We ran HSE06 with independent particles, at long wavelengths on ordered Mg0.25Zn0.75O [Pmn21] (wavelength: 248) and found that its static refractive index (HSE06, independent-particle approximation) is 1.79 and its zero-frequency IPA birefringence from the HSE06 band structure is 0.009.
When TlY2CuS4 [Cmcm] (wavelength: 225) is calculated with HSE06 with independent particles, at long wavelengths, the static refractive index (HSE06, independent-particle approximation) is 2.51 and the zero-frequency IPA birefringence from the HSE06 band structure is 0.034.